Calculated properties

the reaction TiCpCl3(g) + 3 Al(CH3)3(g) → TiAl(s) + AlCp(g) + AlCl3(g) + 9/4 C2H4(g) + 9/2 CH4(g); r²SCAN+rVV10//rev-vdW-DF2 (remark: this method missed its lab check, putting depositions too far uphill); ΔE_rxn (electronic) 1.49 eV; reaction free energy at 200 °C with each gas at 1 bar -0.69 eV; reaction free energy at 300 °C with each gas at 1 bar -1.14 eV; reaction free energy at 400 °C with each gas at 1 bar -1.56 eV
the reaction Mo((CH3)3CN)2(N(CH3)2)2(g) + 3 H2(g) → Mo(s) + 4 HCN(g) + 8 CH4(g); optB88-vdW//rev-vdW-DF2 (remark: this method missed its lab check, putting depositions too far uphill); ΔE_rxn (electronic) 2.26 eV; reaction free energy at 200 °C with each gas at 1 bar -3.94 eV; reaction free energy at 300 °C with each gas at 1 bar -5.15 eV; reaction free energy at 400 °C with each gas at 1 bar -6.35 eV